{"compound": "La(CO₃)(OH)", "space_group": "Imm2", "method": "r2SCAN+rVV10", "volume [Å³ per atom]": 11.9}
{"compound": "Cs3Sn2Br7", "space_group": "I4/mmm", "method": "HSEsol", "volume [Å³ per atom]": 40.4}
{"compound": "RbCr₂Cl₆", "space_group": "I-4", "method": "r2SCAN+U", "volume [Å³ per atom]": 24.8}
{"compound": "LiAgF₄", "space_group": "I4/mcm", "method": "r2SCAN+rVV10", "volume [Å³ per atom]": 11.4}